WHfTeS₃ (Cm) by LDA (remark: doubtful: it includes the strain energy of another functional's geometry) → formation energy from the elements -0.91 eV/atom
Rh₂NiAl₄ (R3̄m) by PET-OMat-S (machine-learned potential) → formation energy from the elements -0.81 eV/atom
Pt₃Cu₂ (R3̄m) by PET-MAD-S 1.6 (machine-learned potential) → formation energy from the elements -0.16 eV/atom
ordered ZnSe₀.₅Te₀.₅ (I4̄2d) by SG4 → formation energy from the elements -0.48 eV/atom
LaYMg2Cd4 (P4/mmm) by PBEsol → formation energy from the elements -0.34 eV/atom
Sr₂Si₂S₃O₃ (Fmmm) by WC (remark: doubtful: it includes the strain energy of another functional's geometry) → formation energy from the elements -1.75 eV/atom
Cs₂KRbTeSe₅ (Cm) by r2SCAN → formation energy from the elements -0.99 eV/atom
ordered LaGa₀.₈Al₀.₂ (P4/mmm) by vdW-DF2 (remark: doubtful: it includes the strain energy of another functional's geometry) → formation energy from the elements -0.48 eV/atom
Co7RhZn4B4 (P1) by HSE06 (remark: doubtful: it includes the strain energy of another functional's geometry) → formation energy from the elements 0.07 eV/atom
IrBi₂O₆ (Pc) by r2SCAN+D3(BJ)-ATM → formation energy from the elements -1.07 eV/atom
Ti₄WCo₃ (P4/mmm) by HSE06 (remark: doubtful: it includes the strain energy of another functional's geometry) → formation energy from the elements -0.05 eV/atom
Sr₂Au₃Zn₄Sn (P4̄m2) by PET-OMat-S (machine-learned potential) → formation energy from the elements -0.50 eV/atom